Task: estimate the rev-vdW-DF2 result for solid Sc(C5HMe4)2(BH4) (C5HMe4 has SMILES Cc1c(C)c(C)[cH-]c1C) (crystalline molecular solid, P21/c symmetry, primitive-cell Z = 4).
Answer: mean distance between bonded scandium and carbon atoms 2.462 angstrom, mean distance between bonded scandium and boron atoms 2.539 angstrom, shortest intermolecular C···H distance 2.54 angstrom, shortest intermolecular d(H···H) 2.20 angstrom and shortest intermolecular B···H distance 2.96 angstrom

Task: estimate the rev-vdW-DF2 result for solid Sc(C8H16B)(C5HMe4)2 (C8H16B has SMILES [BH2-]1C2CCCC1CCC2, C5HMe4 has SMILES Cc1c(C)c(C)[cH-]c1C) (molecular crystal, space group P-1, 4 formula units per primitive cell, an ordered model of a disordered crystal).
Answer: mean distance between bonded scandium and carbon atoms 2.471 angstrom, mean distance between bonded scandium and boron atoms 2.577 angstrom, shortest intermolecular C···H distance 2.53 angstrom, shortest intermolecular d(H···H) 2.07 angstrom and shortest intermolecular d(C···C) 3.39 angstrom